Crystal	Symmetry	System	Method	Remark	Result
near-interfacial oxygen vacancy in the Al₂O₃/Al₀.₂₅Ga₀.₇₅N(0001) system	-	4.8 Å inside the a-Al₂O₃ layer, measured from interface 1 with the Ga-face (0001) of Al₀.₂₅Ga₀.₇₅N, site bonded to 3 Al atoms	TASK	one site in one model; a nearby site is lower; a lower state of another sort isn't counted; not converged with the cell's size; a lower structure may be missing; the same calculation in HSE06 missed its lab check	transition level above valence band of Al0.25Ga0.75N (+2/+1) 1.71 eV
GaSb	F4̄3m, cubic	antiphase domain boundary on (110), at an electron carrier density ne of 2×10^20 cm^-3	r²SCAN	-	expansion normal to the fault 0.025 Å